First-principles data

According to PBEsol, CsYIn2I2Br4 in P1 has an ε∞ (isotropic average) of 4.792 and a mean long-wavelength refractive index of 2.189.